Computed values

At the r2SCAN+rVV10 level, BPN3H9 (P2_1/c) shows a H 1s orbital occupancy per atom of 0.6 and a centre of gravity of the occupied H 1s states with respect to the top of the valence band of -4.74 eV.
According to DFT-r2SCAN, NiGaAl4 (I4_1/amd) has a DOS at EF of 0.23 per eV per atom.
At the r2SCAN+rVV10 level, Cs2CeI6 (Fm-3m) shows a formation energy relative to the convex hull of 0.0 meV/atom, a cohesion energy of 3.20 eV/atom, a mass density of 4.70 g/cc and an E_form (SOC) of -1.575 eV/atom.
At the DFT-r2SCAN level, TiS (Pnma) shows an interband contribution to ε2 at 0.5 eV of 52, an interband contribution to ε2 at 0.75 eV of 45, an interband contribution to ε2 at 1 eV of 39, an interband contribution to ε2 at 1.25 eV of 25, an interband contribution to ε2 at 1.5 eV of 20 and an interband contribution to ε2 at 2 eV of 16.
According to DFT-r2SCAN, Rb2LiCu3F12 (R-3m) has an in-plane (ab) hole effective mass of 18 m0 and a c-axis hole mass mh,c of 16 m0.
At the r2SCAN+U level, SrCr2SnO6 (R3) shows a 15 component of the elastic stiffness tensor in Voigt notation of 7.7 GPa.
According to r2SCAN+U, YbMn4Cm3O12 (Pm) has an average volume of ytterbium atoms by Bader partitioning of 12.4 Å^3, an average volume of manganese atoms by Bader partitioning of 7.6 Å^3, an average Bader volume of Cm of 16.1 Å^3 and an average volume of oxygen atoms by Bader partitioning of 11.9 Å^3.
According to DFT-r2SCAN, Cs2PdIrO6 (P-3m1) has a magnitude of ms(Ir) with SOC of 1.02 Bohr magnetons and a magnitude of ms(O) with SOC of 0.21 Bohr magnetons.